Calculated properties

At the HSE06 level, Mg on Ti's site next to Mg on Ti's site in rutile TiO2 (P42/mnm) (charge -1, spin 1/2, about C1 symmetry, nucleus: O with 1 O at 1.32 Å, 2 Mg at 2.03 to 2.25 Å and 1 Ti at 2.56 Å, 1.32 Å from the atom with the most spin) (remark: this charge is never the stable one) shows a ¹⁷O principal hyperfine coupling constant (smallest in magnitude) of 38.9 MHz, an oxygen-17 hyperfine interaction tensor eigenvalue with the middle absolute value of 41.7 MHz, a principal component of A(¹⁷O) with the largest absolute value of -199 MHz and a core-polarisation term of the isotropic ¹⁷O HFCC of 64.9 MHz.
According to HSE06, Cr on the La site in hexagonal La2O3 (P-3m1) (charge -1, spin 2, about C1 symmetry, nucleus: O with 1 Cr at 2.05 Å and 3 La at 2.36 to 2.38 Å, 2.05 Å from the atom with the most spin) has a ¹⁷O principal hyperfine coupling constant (smallest in magnitude) of -0.15 MHz, an oxygen-17 hyperfine interaction tensor eigenvalue with the middle absolute value of 1.02 MHz, a principal component of A(¹⁷O) with the largest absolute value of 3.22 MHz and a core-polarisation term of the isotropic ¹⁷O HFCC of 0.05 MHz.
According to HSE06, a defect pair of a vacant O site and La on the Hf site in hafnium zirconium oxide (HfZrO4) (Pc) (polar orthorhombic phase, Hf and Zr in alternate (001) planes, charge -2, spin 1/2, on the O site with 2 Hf and 1 Zr at a mean 2.11 Å, about C1 symmetry, nucleus: O with 2 Hf at 2.12 to 2.23 Å and 2 Zr at 2.17 to 2.19 Å, 2.19 Å from the atom with the most spin) has a ¹⁷O principal hyperfine coupling constant (smallest in magnitude) of -1.22 MHz, an oxygen-17 hyperfine interaction tensor eigenvalue with the middle absolute value of -1.48 MHz, a principal component of A(¹⁷O) with the largest absolute value of -14.8 MHz and a core-polarisation term of the isotropic ¹⁷O HFCC of 2.91 MHz.
At the HSE06 level, a defect pair of a vacant Ga site and Sn on the Ga site in β-Ga2O3 (charge 0, spin 1, on the Ga site with 4 O at a mean 1.84 Å and the Ga site with 4 O at a mean 1.84 Å, about C2h symmetry, nucleus: O with 4 Ga at 1.88 to 2.10 Å, 2.77 Å from the atom with the most spin, mean of 4 alike) shows a ¹⁷O principal hyperfine coupling constant (smallest in magnitude) of 0.33 MHz, an oxygen-17 hyperfine interaction tensor eigenvalue with the middle absolute value of 0.34 MHz, a principal component of A(¹⁷O) with the largest absolute value of -6.28 MHz and a core-polarisation term of the isotropic ¹⁷O HFCC of 1.70 MHz.
According to HSE06, a defect pair of In on the Hf site and C on the O site in monoclinic HfO2 (charge 0, spin 1/2, on the O site with 3 Hf at a mean 2.08 Å, about C1 symmetry, nucleus: O with 2 Hf at 1.98 to 2.05 Å and 1 In at 2.16 Å, 2.78 Å from the atom with the most spin) has a ¹⁷O principal hyperfine coupling constant (smallest in magnitude) of -9.88 MHz, an oxygen-17 hyperfine interaction tensor eigenvalue with the middle absolute value of -10.7 MHz, a principal component of A(¹⁷O) with the largest absolute value of -18.6 MHz and a core-polarisation term of the isotropic ¹⁷O HFCC of 1.66 MHz.
At the HSE06 level, Os on the Ti site in tetragonal SrTiO3 (I4/mcm) (charge +2, spin 1, about C1 symmetry, nucleus: O with 1 Os at 1.87 Å, 1 Ti at 2.15 Å and 2 Sr at 2.72 to 2.73 Å, 1.87 Å from the atom with the most spin, mean of 2 alike) (remark: some of the distortion may be the host's own) shows a ¹⁷O principal hyperfine coupling constant (smallest in magnitude) of 4.85 MHz, an oxygen-17 hyperfine interaction tensor eigenvalue with the middle absolute value of 8.06 MHz, a principal component of A(¹⁷O) with the largest absolute value of -22.4 MHz and a core-polarisation term of the isotropic ¹⁷O HFCC of 6.07 MHz.
At the HSE06 level, Ta on Zr's site next to interstitial O in monoclinic ZrO2 (P21/c) (charge 0, spin 1/2, about C1 symmetry, nucleus: O with 3 Zr at 2.06 to 2.12 Å, 4.4 Å from the atom with the most spin) (remark: this charge is never the stable one) shows a ¹⁷O principal hyperfine coupling constant (smallest in magnitude) of -2.32 MHz, an oxygen-17 hyperfine interaction tensor eigenvalue with the middle absolute value of -2.45 MHz, a principal component of A(¹⁷O) with the largest absolute value of -11.3 MHz and a core-polarisation term of the isotropic ¹⁷O HFCC of 2.33 MHz.
At the HSE06 level, Zn on Mg's site in MgO (Fm-3m) (charge +1, spin 1/2, about D2h symmetry, nucleus: O with 6 Mg at 2.09 to 2.12 Å, 3.01 Å from the atom with the most spin, mean of 4 alike) shows a ¹⁷O principal hyperfine coupling constant (smallest in magnitude) of 1.19 MHz, an oxygen-17 hyperfine interaction tensor eigenvalue with the middle absolute value of 1.19 MHz, a principal component of A(¹⁷O) with the largest absolute value of -4.36 MHz and a core-polarisation term of the isotropic ¹⁷O HFCC of 1.48 MHz.
At the HSE06 level, Ir on the Zn site in wurtzite ZnO (charge +1, spin 1, about Cs symmetry, nucleus: O with 3 Zn at 1.96 to 1.99 Å and 1 Ir at 2.14 Å, 2.14 Å from the atom with the most spin) shows a ¹⁷O principal hyperfine coupling constant (smallest in magnitude) of -35.7 MHz, an oxygen-17 hyperfine interaction tensor eigenvalue with the middle absolute value of -48.0 MHz, a principal component of A(¹⁷O) with the largest absolute value of -68.9 MHz and a core-polarisation term of the isotropic ¹⁷O HFCC of 12.1 MHz.
According to HSE06, a defect pair of N on the O site and Mg on the Al site in theta-Al2O3 (C2/m) (charge +1, spin 1/2, on the O site with 3 Al at a mean 1.83 Å and the Al site with 6 O at a mean 1.93 Å, about C1 symmetry, nucleus: O with 3 Al at 1.73 to 1.87 Å, 2.71 Å from the atom with the most spin) has a ¹⁷O principal hyperfine coupling constant (smallest in magnitude) of -2.76 MHz, an oxygen-17 hyperfine interaction tensor eigenvalue with the middle absolute value of -2.85 MHz, a principal component of A(¹⁷O) with the largest absolute value of -15.1 MHz and a core-polarisation term of the isotropic ¹⁷O HFCC of 3.02 MHz.
According to HSE06, a defect pair of Hf on the Ge site and F on the O site in alpha-quartz GeO2 (P3_121) (charge 0, spin 1/2, about C1 symmetry, nucleus: O with 1 Ge at 1.73 Å and 1 Hf at 1.93 Å, 3.39 Å from the atom with the most spin) (remark: this charge is never the stable one) has a ¹⁷O principal hyperfine coupling constant (smallest in magnitude) of -16.6 MHz, an oxygen-17 hyperfine interaction tensor eigenvalue with the middle absolute value of -17.0 MHz, a principal component of A(¹⁷O) with the largest absolute value of -22.1 MHz and a core-polarisation term of the isotropic ¹⁷O HFCC of 0.99 MHz.
At the HSE06 level, Mn on the Sn site in rutile SnO2 (charge -1, spin 2, about C2h symmetry, nucleus: O with 1 Mn at 1.95 Å and 2 Sn at 2.07 to 2.08 Å, 1.95 Å from the atom with the most spin, mean of 2 alike) shows a ¹⁷O principal hyperfine coupling constant (smallest in magnitude) of -0.87 MHz, an oxygen-17 hyperfine interaction tensor eigenvalue with the middle absolute value of 1.50 MHz, a principal component of A(¹⁷O) with the largest absolute value of 6.07 MHz and a core-polarisation term of the isotropic ¹⁷O HFCC of -0.84 MHz.
According to HSE06, As on Si's site next to Ga on Si's site in alpha-quartz SiO2 (P3221) (charge +1, spin 1/2, about C1 symmetry, nucleus: O with 1 Si at 1.60 Å and 1 Ga at 1.75 Å, 3.01 Å from the atom with the most spin) (remark: HSE06, which gave the structure, may spread the hole too far) has a ¹⁷O principal hyperfine coupling constant (smallest in magnitude) of 4.54 MHz, an oxygen-17 hyperfine interaction tensor eigenvalue with the middle absolute value of 4.60 MHz, a principal component of A(¹⁷O) with the largest absolute value of -9.15 MHz and a core-polarisation term of the isotropic ¹⁷O HFCC of 3.65 MHz.
According to HSE06, Al on Si's site next to interstitial H in HfSiO4 (I41/amd) (charge +1, spin 1/2, about C1 symmetry, nucleus: O with 1 Si at 1.63 Å and 2 Hf at 2.11 to 2.31 Å, 2.83 Å from the atom with the most spin) has a ¹⁷O principal hyperfine coupling constant (smallest in magnitude) of 0.43 MHz, an oxygen-17 hyperfine interaction tensor eigenvalue with the middle absolute value of 0.54 MHz, a principal component of A(¹⁷O) with the largest absolute value of -12.6 MHz and a core-polarisation term of the isotropic ¹⁷O HFCC of 3.38 MHz.
According to HSE06, P on Si's site next to a vacancy of O in ZrSiO4 (I41/amd) (charge 0, spin 1/2, about Cs symmetry, nucleus: O with 1 Si at 1.63 Å and 2 Zr at 2.12 to 2.28 Å, 5.77 Å from the atom with the most spin) has a ¹⁷O principal hyperfine coupling constant (smallest in magnitude) of -10.9 MHz, an oxygen-17 hyperfine interaction tensor eigenvalue with the middle absolute value of -11.1 MHz, a principal component of A(¹⁷O) with the largest absolute value of -13.0 MHz and a core-polarisation term of the isotropic ¹⁷O HFCC of 0.09 MHz.
At the HSE06 level, Ni on Y's site in cubic Y2O3 (Ia-3) (charge -2, spin 1/2, on the Y site with 6 O at a mean 2.28 Å, about C1 symmetry, nucleus: O with 3 Y at 2.16 to 2.22 Å, 2.95 Å from the atom with the most spin) shows a ¹⁷O principal hyperfine coupling constant (smallest in magnitude) of -2.57 MHz, an oxygen-17 hyperfine interaction tensor eigenvalue with the middle absolute value of -2.68 MHz, a principal component of A(¹⁷O) with the largest absolute value of -8.61 MHz and a core-polarisation term of the isotropic ¹⁷O HFCC of 1.35 MHz.